Simulation summary

Within r2SCAN+U, TiV3O6 (R3) is found to have a volume per atom of 10 Å^3/atom.

Within r2SCAN+rVV10, rhombohedral ZnSi2O2N2 (R-3m, no. 166) is found to have a computed smallest direct band-gap energy Eg,dir of 4.91 eV.

Within PBE, monoclinic Ru2SnTeS2 (P21, no. 4) is found to have a mass density of 7.46 g/cm3, an energy relative to competing phases of 29 meV/atom and a cohesive energy per atom of 4.58 eV per atom.

monoclinic PdSe6Cl2 (P21/c, no. 14) was studied in DD-r2SCANH with spin-orbit coupling, where its lowest direct band-to-band transition energy minus band gap in DD-r2SCANH equals 0.02 eV.

Within HSEsol, Cs2CuAuCl6 (I4/mmm) is found to have a computed smallest direct band-gap energy Eg,dir of 1.43 eV, a computed band gap in the presence of spin-orbit coupling of 1.44 eV, a mass density of 4.39 g/cm3 and an energy relative to competing phases of 6 meV/atom.

Within r2SCAN+rVV10, monoclinic Mn5Se4Br2 (C2, no. 5) is found to have a volume per atom of 25 Å^3/atom.

triclinic TiCrF6 (P-1, no. 2) was studied in r2SCAN+U, where its magnetic moment per atom equals 0.0 μB per atom.

Within the Bethe-Salpeter equation (on r2SCAN's bands), otavite (CdCO3) (R-3c, no. 167) is found to have a BSE binding energy of the lowest singlet exciton of 0.975 eV, an energy of the first bright exciton relative to the lowest singlet exciton of 604 meV, an energy of the first non-dark singlet exciton relative to the lowest singlet of 113 meV, a total oscillator strength of the first bright excitonic transition of 0.95 per nm³, a f_osc (first bright exciton, optimal polarization) of 1.4 per nm³ and an exciton singlet–triplet splitting of 281.2 meV.

Within r2SCAN, CdMn2Te4 (Imma) is found to have a mass density of 5.88 g/cm3, an energy relative to competing phases of 119 meV/atom, a cohesive energy per atom of 2.76 eV per atom and a DOS at the Fermi level of 0.40 per eV per atom.

Within HSEsol, cubic BiLi3 is found to have a ΔEf of -0.6 eV per atom. In experiments on it, the formation enthalpy is -232.3 kJ/mol.

cubic Rh2HgO4 (Fd-3m, no. 227) was studied in HSE06, where its computed smallest direct band-gap energy Eg,dir equals 2.39 eV.

orthorhombic OsMg3H6 (Amm2, no. 38) was studied in r2SCAN, where its volume per atom equals 10 Å^3/atom.